compound & symmetry & theory & remark & result \\
\hline
KTlBr$_{4}$ & Pnna & hybrid DFT (HSE06) & - & net magnetic moment 0.00 μB per atom \\
Sr$_{3}$YTiO$_{6}$ & R$\bar{3}$c & r2SCANh & - & largest atomic moment 0.58 μB; magnetisation 0.00 T; lead of parallel spins over the best other order -43 meV per magnetic atom \\
Cr$_{6}$PdGa$_{4}$ & Cmc2$_{1}$ & DFT (r2SCAN) & - & density 6.96 g/cm³; energy above competing phases 107 meV/atom; cohesive energy 3.39 eV/atom; states at Fermi level 0.29 per eV per atom \\
Cu$_{3}$Ge & Pm$\bar{3}$m & DFT (r2SCAN) & - & density 8.82 g/cm³; cohesive energy 3.86 eV/atom; states at Fermi level 0.296 per eV per atom \\
Ti$_{4}$CO$_{4}$ & C2/m & DFT (r2SCAN) & - & density 4.70 g/cm³; energy above competing phases -18 meV/atom; cohesive energy 6.84 eV/atom; states at Fermi level 0.38 per eV per atom \\
Be$_{4}$NiO$_{5}$ & Pmn2$_{1}$ & r2SCAN+U & - & shear modulus 140.1 GPa; Young's modulus 345 GPa \\
ReCoCu$_{2}$AuGe & P31m & DFT (r2SCAN) & - & density 12.87 g/cm³; energy above competing phases 88 meV/atom; cohesive energy 4.53 eV/atom; states at Fermi level 0.37 per eV per atom \\
La$_{2}$Yb$_{2}$Te$_{5}$ & Pnma & r2SCAN+rVV10 & the magnetic order is undecided & largest atomic moment 0.12 μB; magnetisation 0.01 T; size of the spin polarisation at Fermi level 68 %; lead of parallel spins over the best other order 2 meV per magnetic atom \\